* tetragonal AgAl₂Co (P4/mmm, no. 123), ferromagnetic order: PBE net spin moment 0.1 μB/atom